DFT-LDA predicts that Nb7Ni [Im-3m] has a theoretical energy gap of 0.0 eV.
GGA-PBEsol predicts that Cd2SeTe [P3m1] (biaxial ε_∥ = +3%, (11-20) plane) has a theoretical energy gap of 0.0 eV.
r2SCAN+SOC gives MoV2N [P4/nmm] a theoretical energy gap of 0.0 eV.
HSE predicts that Ge6SnSi3C6 [Pm] (+2% biaxial strain in the (001) plane, other dimensions held) has a theoretical energy gap of 0.8 eV.
HSE predicts that MgAu2Zn6 [C2/m] has a theoretical energy gap of 0.0 eV.
MGGAC predicts that MnFe4Pd2Ni [P4/mmm] ([100] axis strained uniaxially by -1.2%) has a theoretical energy gap of 0.0 eV.
SCAN0 predicts that strontium nickelate (SrNiO3) [P6_3mc] has a theoretical energy gap of 4.1 eV.
HSE gives Ga3PBi2 [P4/mmm] (on the lattice of In3PBi2) a theoretical energy gap of 0.0 eV.
r²SCAN predicts that CaPbSn2O6 [Pmm2] has a theoretical energy gap of 2.2 eV.
HSE gives InGa4P2As3 [Imm2] (cell parameters taken from InGa4P2Sb3) a theoretical energy gap of 0.3 eV.
BLYP predicts that ZrMnIr [Imma] has a theoretical energy gap of 0.0 eV.
LC-ωPBE predicts that Cd3BeS2Te2 [Pm] has a theoretical energy gap of 6.1 eV.